{"formula": "C migration in bulk Cu", "xc": "DFT (PBEsol)", "remark": "the same calculation in r2SCAN missed its lab check", "migration barrier of the interstitial C [eV]": 1.20}